DFT results

DFT (PBE) gives rhombohedral SnSiGe$_2$ (R3m) an atomic volume of 26 Å^3/atom.
MACE-MPA-0 (machine-learned potential) predicts that monoclinic NbTaLuLaO$_8$ (P2) has an atomic volume of 13 Å^3/atom.